Computed values

At the r2SCAN-L level, Mg2La2Sb2As (#139) shows a density of states N(E) averaged over approximately EF ± 0.2 eV of 0.410 states/eV per atom.
At the vdW-DF3-opt1 level, SrCaP4 (#5) (remark: doubtful: the k-mesh, or the interpolation on it, may be too coarse) shows a density of states N(E) averaged over approximately EF ± 0.2 eV of 0.283 states/eV per atom.
At the r2SCAN+rVV10 level, La2LuNiAl3Ge2 (#38) shows a density of states N(E) averaged over approximately EF ± 0.2 eV of 0.459 states/eV per atom.
At the HSE level, Co3Mo2Al (#123) shows a density of states N(E) averaged over approximately EF ± 0.2 eV of 0.325 states/eV per atom, an isotropic shear modulus μ (Hill approximation) of 160.8 GPa, an E_VRH of 400.5 GPa, an elastic constant C11 of 536.6 GPa, an elastic constant C12 of 99.22 GPa and an elastic constant C13 of 165.3 GPa.
At the r2SCAN+SOC level, Ti2Nb7 (#12) (at a pressure of 2 GPa) shows a density of states N(E) averaged over approximately EF ± 0.2 eV of 1.450 states/eV per atom.
At the GGA-PBEsol level, Nb3Mn2Pd (P4/mmm) (remark: doubtful: the average over energy may be far from the value at the Fermi level itself, and can even change the other way) shows a density of states N(E) averaged over approximately EF ± 0.2 eV of 0.536 states/eV per atom.
According to PBEsol+SOC, CeIrAl4Ge2 (#123) (remark: doubtful: the average over energy may be far from the value at the Fermi level itself, and can even change the other way) has a density of states N(E) averaged over approximately EF ± 0.2 eV of 1.151 states/eV per atom.
According to WC, HfCu6Sb (P4/mmm) has a density of states N(E) averaged over approximately EF ± 0.2 eV of 0.359 states/eV per atom.